zinc-blende GeSi (F-43m), Mn on Si's site by DD-RSH-CAM (remark: this charge state isn't settled) → nearest-neighbour Mn–Ge distance, charge state +1 2.51 angstrom, magnitude of the Mn displacement from its lattice site for defect charge +1 0.17 angstrom, nearest-neighbour Mn–Ge distance, charge state 0 2.50 angstrom, magnitude of the Mn displacement from its lattice site for defect charge 0 0.07 angstrom, nearest-neighbour Mn–Ge distance, charge state -1 2.47 angstrom, magnitude of the Mn displacement from its lattice site for defect charge -1 0.08 angstrom
F_O defect in amorphous InGaZnO₄ with a low mass density of 5.53 g cm⁻³, at an O site originally bonded to Ga at 1.81 Å, Zn at 1.92 Å, In at 2.13 Å by r²SCAN (remark: a learned potential made the glass; not checked against measurements; one site in one model) → ΔE for filling V_O with ½F₂ (q = 0 → +1, EF = E_CBM, negative if favorable) -4.21 eV, ΔE for filling V_O with ½F₂ (q = +2 → +1, EF = E_CBM, negative if favorable) -4.93 eV
alpha-quartz silica (P3₂21), Bi_Si, in its lowest form at each charge by HSE06 (remark: a doubtful state; not checked against measurements) → lowest principal value of the elastic dipole tensor for q = -1, EF = E_VBM (positive = expansive) 2.5 eV, elastic dipole P_mid (intermediate eigenvalue, positive for outward expansion of the crystal), charge -1, EF = VBM 4.6 eV, P_max(q = -1, EF = E_VBM), largest eigenvalue of the elastic dipole tensor (positive = expansion) 12.6 eV
free-standing (011) slab of monoclinic (P21/c) HfO₂ with 10 cation layers, bare by r²SCAN+rVV10 (remark: not checked against measurements) → effective coordination number in cation layer 1 from the surface, averaged over both faces 5.3, effective coordination number in cation layer 2 from the surface, averaged over both faces 6.4, effective coordination number in cation layer 3 from the surface, averaged over both faces 6.8, effective coordination number in cation layer 4 from the surface, averaged over both faces 6.8, effective coordination number in cation layer 5 from the surface, averaged over both faces 6.8
Ta in place of one Mo atom 2.4 Å below the Si-terminated hexagonal MoSi2(10-11) surface by BEEF-vdW on rescaled rev-vdW-DF2 geometries (remark: the same calculation in rev-vdW-DF2 missed its lab check on pure metals) → substitution energy of Ta for Mo relative to bulk Ta and bulk Mo 0.32 eV, E_seg (vs. equivalent site 4.6 Å deep, negative when this site is preferred) 0.20 eV
cleavage of iodine from surface-bound CH₃I, with CH₃ and I both staying adsorbed, on Mo₃Si(110) terminated by silicon by rev-vdW-DF2 → dTS(C-I), breaking bond 2.63 angstrom, ν_imag of the transition state (magnitude, slab frozen) 432 cm^-1, net Bader charge of the adsorbate at the transition state -0.18 e, ZPE correction to Ea,fwd -0.04 eV
interstitial H in amorphous Ga2O3, charge -1, with H bonded to Ga at 1.49 Å, and 2.08 Å from the nearest O by r²SCAN (remark: a learned potential made the glass; this method's wavenumbers just missed their lab check) → highest-frequency H vibrational mode (harmonic) 2258 cm^-1, Bader charge of H -0.29 e
the gas-phase reaction WOF4(NH3) → WOF4 + NH3 by a collision-limit estimate on r²SCAN-D4//PBE0-D3(BJ) (remark: not checked against measurements) → log10 of the upper-bound first-order rate constant (s⁻¹) in the high-pressure limit at 200 °C 6.3, log10 of the upper-bound first-order rate constant (s⁻¹) in the high-pressure limit at 300 °C 8.2, log10 of the upper-bound first-order rate constant (s⁻¹) in the high-pressure limit at 400 °C 9.5
Si(111) with one H on each top Si atom, etch step (*Si)3SiH + Cl2(g) → (*Si)2SiHCl + *SiCl (Cl2 breaking the Si-Si back bond), 1.15 nm² cell by r²SCAN+rVV10 → zero-point correction to the adsorption energy before reaction 0.02 eV
Si₄₄N₆₂H₂₆ model of a-SiN:H with 20% hydrogen content, reaction Si-N + HF → Si-F + H-N of one molecule with one Si-N bond, at one 1.76 Å bond picked as typical, with the attacked Si bonded to 4 N, and the leaving N to 3 Si at angles of 120° and 122° to the bond, in the product by r²SCAN+rVV10 (remark: the glass is a bond-switching model; other bonds change too; the attacked bond doesn't fully break) → separation between the Si under attack and the departing N 1.89 angstrom, Si(attacked)–F(molecule) distance 2.25 angstrom, F–H distance (F from the molecule, H the transferred atom) 1.98 angstrom, interatomic distance between the departing N and the migrating H 1.04 angstrom
amorphous TiO₂ film surface with an areal OH density of 4.1/nm², reaction butanal → C4H7O* + H* (as an enolate), 1.46 nm² cell by r²SCAN+rVV10 (remark: one patch of a glass that a learned potential made) → dTS(H–O) of the bond formed in the reaction 1.24 angstrom, dTS(O–Ti) of the bond formed in the reaction 1.98 angstrom, C–H separation at the saddle point for the bond that breaks 1.41 angstrom, lower bound on the imaginary frequency of the transition state 969 cm^-1
one adsorbed Rh atom at a B-type step (triangular microfacet) of Rh(111) with an alternating Rh–W step edge by transition-state theory on RPBE with PBEsol's prefactor (remark: the same calculation in r2SCAN+rVV10 missed its lab check on barriers; the added element's arrangement is assumed) → rate constant k(25 °C) per path for hops along the step's lower edge 4.9e-06 s⁻¹, rate constant k(100 °C) per path for hops along the step's lower edge 0.017 s⁻¹, rate constant k(250 °C) per path for hops along the step's lower edge 190 s⁻¹, rate constant k(400 °C) per path for hops along the step's lower edge 33000 s⁻¹
the reaction CC(CF3)O* → CF3CO* + C* on Ir(211) by rev-vdW-DF2 (remark: this method missed its lab check) → forward activation barrier from the adsorbed reactant 0.98 eV
bare Ge(100) slab with p(2×2) dimer buckling, Si atom (in H8NSi3; bonded to 3 H and N; Si-N 1.72 Å) of reacted trisilylamine (split into H8NSi3 (on Ge) and H (on Ge)), coverage 0.78 per nm² by r²SCAN ΔSCF on r²SCAN+rVV10 geometries (remark: not checked against measurements; other products may be lower) → chemical shift of the silicon 2p3/2 binding energy relative to silicon bound to 3 H and N in SiH₃(NSi₂H₆) vapour -0.97 eV, initial-state part of the Si 2p3/2 shift (relative to Si bonded to 3 H and N in gaseous SiH3(NSi2H6)) 1.21 eV, final-state (screening) part of the Si 2p3/2 shift (relative to Si bonded to 3 H and N in gaseous SiH3(NSi2H6)) -2.18 eV
[Fe(C₃H₄N₂)₂(H₂O)₄]³⁺(aq), octahedral, sextet, ligand bound by 2 ring N, protonated at ring N ×2; ligand, in any protonation state: imidazole by B3LYP-D4/C-PCM with no outer waters → length of the bond between Fe and the ring N of the ligand 2.039 angstrom, shortest Fe–O(aqua) bond length 2.065 angstrom, longest Fe–OH2 bond length 2.105 angstrom
tantalum nitride (TaN) (P6̄2m), interstitial F diffusion, on the way F takes a site of N and pushes that atom out, in the fastest direction, along [001], under 1 bar each of HF and H2, as if the solution stayed dilute and no compound formed by RPBE + harmonic transition-state theory on rescaled r²SCAN geometries and vibrations (remark: not checked against measurements; a lower path may have been missed) → log10 permeability in atoms/(m·s) at 100 °C -68.3, log10 permeability in atoms/(m·s) at 400 °C -30.0, log10 permeability in atoms/(m·s) at 800 °C -12.1
MgCu2-type Al₂Ca, r2SCAN structure by HSE06 + Boltzmann transport with a constant mean free path (remark: the same calculation in r2SCAN missed its lab check) → single-band carrier concentration at 295 K from the absolute value of the mean RH 2.06 ×10²² cm⁻³, Hall mobility at 295 K normalized to a 1 nm mean free path 2.64 cm²/Vs
carbon (C) (Fd3̄m), Y_C, charge -1, no free-carrier scattering by r²SCAN + T-matrix and Boltzmann transport (remark: this method missed its lab check on dopants that give free carriers) → defect density required to reduce the lattice thermal conductivity by 10% at 300 K 1.2e+18 cm⁻³, defect density required to reduce the lattice thermal conductivity by 50% at 300 K 1.5e+19 cm⁻³
Ag adatom on free-standing monovacancy graphene (one C atom missing) by HSE06+rVV10 on r²SCAN+rVV10 geometries (remark: not checked against measurements) → through-plane migration barrier across the sheet from the landing site 3.07 eV, through-sheet diffusion barrier from the deepest site 3.05 eV
MoF₆ adsorbed on the clean Mo(110) surface, coverage 0.89 per nm², intact by vdW-DF2 (remark: at best metastable, as a reacted form is lower in r2SCAN+rVV10) → d_min(F_ads-Mo_surf) 2.08 angstrom
(100) face of ZnCl₂ in the δ phase, top Zn atom (originally bonded to 4 Cl) carrying 1 TMEDA (TMEDA = tetramethylethylenediamine), 1.82 nm² cell by r²SCAN+rVV10 → Bader charge of the Zn atom 1.23 e, total Bader charge of the ligands 0.22 e, Zn atom outward displacement 1.22 angstrom, d_min(Zn–surface) 2.42 angstrom, number of remaining Zn–surface bonds 4
otherwise H-covered Si(001)-2×1, with one As atom in the nearest like top site that isn't bonded to the site, reaction Ge2H6(g) → GeH3* + GeH3* (dissociative adsorption) at the two atoms of one dimer (bare Si and bare Si), no H on As, 2.36 nm² cell by r²SCAN+rVV10 (remark: not checked against measurements) → E_ads before reaction (negative = bound) -0.55 eV, energy of reaction, from isolated reactants to product -2.69 eV
zirconia (ZrO₂) (P4₂/nmc), Fᵢ by HSE06 (remark: a lower state may be missing; a further charge may be stable; this method missed its lab check) → most positive stable charge state 3 e, lower end of the stable charge-state range -1 e
4H-silicon carbide (P6₃mc), Nᵢ, net spin 1 μB at charge 0 and 0 μB at charge -1, in a metastable form at charge -1 by DD-r²SCAN + one-dimensional multiphonon theory with HSE06 coupling (remark: such values missed their lab check badly, and real capture can be far faster) → σn(T = 300 K) for direct multiphonon capture of an electron at a defect of charge 0 7.8e-15 cm²